| compound | space group | system | functional | remark | result |
|---|---|---|---|---|---|
| Ir3Fe | No. 221 | Mg-on-Fe substitution, 1 in 8 | AM05 | - | density of electronic states g(E) within roughly 0.4 eV on either side of the Fermi level 1.199 states/eV per atom; spin polarisation of the electronic states near the Fermi level 16.60 %; max. atomic spin moment ms 2.406 Bohr magnetons |
| Al4GaIn3As8 | No. 6 | - | optB86b-vdW | - | ΔHf -0.34 eV atom⁻¹ |
| Re2SSe3 | No. 2 | - | HISS | - | calculated electronic band gap 1.91 eV |
| Al3In2N5 | No. 5 | (100)-oriented surface, 14.6 Å film | N12 | doubtful: it includes the strain energy of another functional's geometry | surface energy σ 2.53 J/m² |
| Zn5Se2Te3 | Imm2 | neutral Li interstitial, 30-atom cell, from the pure elements | r2SCAN+SOC | doubtful: it includes the strain energy of another functional's geometry | formation enthalpy 0.66 eV |
| Cd5Se2Te3 | No. 44 | (100)-oriented surface, 9.0 Å film | HISS | - | electron affinity 3.76 eV |
| Ag3Al4 | R-3m | (11-20) surface, 4.4 Å film | PBEsol | doubtful: the cells may differ in a second way, such as a distortion that only some of them made, so their differences needn't come from the stated change | density of electronic states g(E) within roughly 0.2 eV on either side of the Fermi level 0.239 states/eV per atom |
| CuAgRuO4 | No. 74 | neutral Ag-site vacancy, 28-atom cell | r2SCAN | - | density of electronic states g(E) within roughly 0.4 eV on either side of the Fermi level 0.343 states/eV per atom; spin polarisation of the electronic states near the Fermi level 10.80 %; net spin magnetisation per cell 7.911 Bohr magnetons; max. atomic spin moment ms 1.521 Bohr magnetons |
| Al3BP3As | Pmm2 | Si substituting for P (next to 2 Al and 2 B), 1 in 12 | r2SCAN+D3(BJ)-ATM | doubtful: it includes the strain energy of another functional's geometry | energy of substitution 1.83 eV |
| Pd4Al | P213 | Ni substituting for Pd (site 1 of 2), 6.25% Ni | r2SCAN | - | density of electronic states g(E) within roughly 0.4 eV on either side of the Fermi level 0.670 states/eV per atom |
| SrPdAuAsBi | No. 129 | - | r2SCAN | - | cell volume per atom 24.1 A^3/atom |
| Ga4GeSb2Te | No. 121 | (100)-oriented surface, 9.0 Å film | PBEsol | - | vacuum work function 4.29 eV |
| trigonal BaSi2 | No. 164 | neutral interstitial Ni, 54-atom cell, Si-rich | HSE06 | doubtful: it includes the strain energy of another functional's geometry | formation enthalpy 0.59 eV |
| TiLaSb2 | No. 129 | - | HSEsol | - | density of electronic states g(E) within roughly 0.2 eV on either side of the Fermi level 0.524 states/eV per atom |
| CrAsTe | P213 | (001) surface, 9.4 Å film | HSE06 | - | net magnetization 1.00 μB per atom |
| Ni2CuTeS5 | Cm | - | r2SCAN+D3(BJ) | - | crystal density 5.219 g/cc; mean nearest-neighbour distance 2.279 angstrom; cell length a 11.20 angstrom; b-axis lattice constant 3.464 angstrom; c-axis lattice parameter 7.740 angstrom; lattice angle β of the conventional cell 96.70 ° |